DFT results

Formula & Case & Theory & Remark & Result \\
\hline
OH* on Rh(211) at an EtCp precoverage of 1.7 nm⁻² & supercell area of 1.78 nm² & r2SCAN+rVV10//rev-vdW-DF2 & the same calculation in rev-vdW-DF2 missed its lab check on clean surfaces; the slab's lower magnetic state isn't used; the clean surface's cell may differ in width & adsorption energy difference from the bare surface (positive if weaker) 0.01 eV \\
amorphous indium gallium zinc oxide with an atomic ratio of In:Ga:Zn = 3:1:1 & In atom (bonded to 6 O; 3.50 Å from the defect) at an O vacancy holding one H (charge +1; as H on metal; the missing O was bonded to 3 In and 1 Zn; nearest metals In at 2.1 Å, In at 2.2 Å, Zn at 2.6 Å, In at 2.7 Å and Zn at 2.9 Å) & LAK on r2SCAN geometries & such values missed their lab check, which had only other elements; a learned potential made the glass & nuclear quadrupole interaction constant C_Q(¹¹⁵In) -119 MHz \\